With r2SCAN+U, we obtain for a (11-20) slab of NiCa4O6 (No. 167) (outermost layer 2 Ca, subsurface 2 O) a perpendicular relaxation of the outermost calcium atoms away from the slab's central plane of -0.23 Å.

Calculations on a (131) slab of Zr5HfC6 (No. 12) (outermost layer Zr5HfC6, subsurface Zr5HfC6) with r²SCAN yield a perpendicular relaxation of the outermost carbon atoms away from the slab's central plane of -0.02 Å, a perpendicular relaxation of the outermost zirconium atoms away from the slab's central plane of -0.08 Å and a perpendicular relaxation of the outermost hafnium atoms away from the slab's central plane of -0.12 Å.

Calculations on a (110) slab of chalcopyrite CuBS2 (outermost layer S, subsurface CuB) with r²SCAN yield a perpendicular relaxation of the outermost sulfur atoms away from the slab's central plane of 0.31 Å.

With r²SCAN, we obtain for a (101) slab of W5Si3-type Cr5Si3 (outermost layer Cr, subsurface Si) a perpendicular relaxation of the outermost chromium atoms away from the slab's central plane of -0.21 Å.

With r²SCAN, we obtain for a (010) slab of enargite Cu3AsS4 (outermost layer Cu2S2, subsurface CuAsS2) a perpendicular relaxation of the outermost copper atoms away from the slab's central plane of -0.56 Å and a perpendicular relaxation of the outermost sulfur atoms away from the slab's central plane of 0.04 Å.

With r²SCAN, we obtain for the (001) surface of Ba2ZnSi2O7 (C2/c) (ending in O over Ba and SiO) a perpendicular relaxation of the outermost oxygen atoms away from the slab's central plane of -0.08 Å.

Calculations on a (111) slab of YLaO3 (No. 73) (outermost layer 2 O, subsurface O) with r²SCAN yield a perpendicular relaxation of the outermost oxygen atoms away from the slab's central plane of -0.15 Å.

Calculations on the (001) surface of Hf4TiC5 (I4/m) (ending in Hf4TiC5 over Hf4TiC5) with r²SCAN yield a perpendicular relaxation of the outermost hafnium atoms away from the slab's central plane of -0.06 Å, a perpendicular relaxation of the outermost titanium atoms away from the slab's central plane of -0.18 Å and a perpendicular relaxation of the outermost carbon atoms away from the slab's central plane of -0.01 Å.